- Ag5Se3 (P-1): r2SCAN bulk elastic modulus 53 GPa
- La4Sn2Sb (I-42d): r2SCAN bulk elastic modulus 51 GPa
- SrV4O10 (P-1): r²SCAN+U bulk elastic modulus 100 GPa
- CaCu9Ga2 (I41/amd): r2SCAN bulk elastic modulus 117 GPa
- LuNiGa2 (Cmcm): r2SCAN bulk elastic modulus 112 GPa
- Ca3Ag3Zn2 (Cmcm): r2SCAN bulk elastic modulus 49 GPa
- U2Pt3Al (P63/mmc): r2SCAN bulk elastic modulus 162 GPa
- tetragonal CuRh2O4: r2SCAN bulk elastic modulus 176 GPa
- Sc3Mg3Pt2 (P4/mmm): r2SCAN bulk elastic modulus 69 GPa
- RbTl2In2 (I4/mmm): r²SCAN+rVV10 bulk elastic modulus 27 GPa
- CaGd2Te4 (C2/m): r²SCAN+rVV10 bulk elastic modulus 31 GPa
- YBiTe3 (P21/m): r²SCAN+D4 bulk elastic modulus 24 GPa
- β-tin tetraborate: PBEsol bulk elastic modulus 138 GPa
- NbIn (I4/mmm): r²SCAN+rVV10 bulk elastic modulus 110 GPa
- K2MgSnTe4 (I-42m): r²SCAN+rVV10 bulk elastic modulus 21 GPa
- AlTiN2 (R-3m): LDA bulk elastic modulus 294 GPa
- Zr2TiN2 (C2/m): r2SCAN bulk elastic modulus 203 GPa
- Nb2Mn3Si (P63/mmc): r2SCAN bulk elastic modulus 180 GPa
- Sc3AlO6 (Ia-3): r2SCAN bulk elastic modulus 190 GPa
- GdMoO4Cl (C2/m): r2SCAN bulk elastic modulus 75 GPa
- ErPt2Si (Pnma): r2SCAN bulk elastic modulus 165 GPa
- Co3Sn4 (C2/m): r2SCAN bulk elastic modulus 99 GPa
- Y6Bi17FeO36 (P1): r2SCAN bulk elastic modulus 57 GPa
- LaGaSe2 (Pm): r2SCAN bulk elastic modulus 62 GPa